First-principles data

La3Ir2 (R-3) by r2SCAN meta-GGA → incompressibility 68 GPa